We ran r²SCAN on an a-Al<sub>0.8</sub>Si<sub>0.2</sub>O<sub>0.64</sub>N<sub>0.64</sub>/GaN gate stack (remark: a learned potential made the glass) and found that its volumetric mass density of the gate dielectric is 2.74 g/cm³ and its gate dielectric optical permittivity ε<sub>opt</sub> is 3.22.